Calculated properties

Within r²SCAN, Nb2CP (space group P63/mmc) is found to have a DOS within ~0.4 eV of E_F of 0.329 states/eV per atom.

Within PBEsol, N_B in MoAlB MAB phase (site fraction 1/10) is found to have a DOS within ~0.4 eV of E_F of 0.261 states/eV per atom.

P_C (next to 6 Ta) in Zr3Ta4C7 (space group C2/m) (14.3% P substitution) was studied in AM05, where its DOS within ~0.4 eV of E_F equals 0.311 states/eV per atom.

Within LDA, In4B2P3As3 (space group Cm) is found to have a DOS within ~0.4 eV of E_F of 0.051 states/eV per atom.